Simulation summary

formula; symmetry; case; method; remark; result
tetragonal Zr4PtCu; I422, No. 97; -; DFT (r2SCAN); -; density of states within about 0.2 eV of the Fermi level 0.981 states/eV per atom
MgScTa; I4mm; on the lattice of MgScZr; HSEsol; -; "density of states within about 0.2 eV of the Fermi level 0.596 states/eV per atom; mean Fermi velocity 4.438 10⁵ m/s"
Ga4AlAsP4; Imm2; +6.75% shear strain between [100] and [010]; DFT (r2SCAN); -; mean electron mass 0.32 m_e
L12 NbRu3; -; -; DFT-PBEsol; -; "density of states within about 0.2 eV of the Fermi level 1.108 states/eV per atom; mean Fermi velocity 4.838 10⁵ m/s; shear modulus (Hill average) 147.6 GPa; Young's modulus (Hill average) 379.8 GPa; elastic constant C11 434.7 GPa; elastic constant C12 227.4 GPa"
tetragonal ordered Al0.25In0.5Ga0.25N; I-4, No. 82; -; hybrid DFT (HSE06); -; calculated band gap 2.1 eV
CsRbBr2I4; R-3m; -; DD-r2SCANH; -; calculated smallest direct gap 3.453 eV
monoclinic Pd2Cu2Sn; C2/m, No. 12; -; DFT-PBEsol; -; volume 14 Å³/atom
triclinic C6H16O14; P-1, No. 2; at 0.5 GPa; GW (G₀W₀@HSE06); -; calculated smallest direct gap 8.876 eV
monoclinic ordered ScSi0.25Ge0.75; Cm, No. 8; -; SevenNet-l3i5 (machine-learned potential); -; bulk modulus 95 GPa
orthorhombic Fe2PdNi5; Pmmm, No. 47; -; EAM (force field); -; lowest optical phonon at the zone centre (negative if imaginary) 125.2 cm⁻¹
monoclinic ordered Ta0.25Nb0.75CoP; Pm, No. 6; at 9 GPa; DFT (r2SCAN); -; "longest distance from Ta to its first shell of neighbours 2.964 Å; change in volume -3.183 %"
orthorhombic Nb3Al4; Immm, No. 71; -; rVV10; doubtful: it includes the strain energy of another functional's geometry; energy of formation -0.2 eV/atom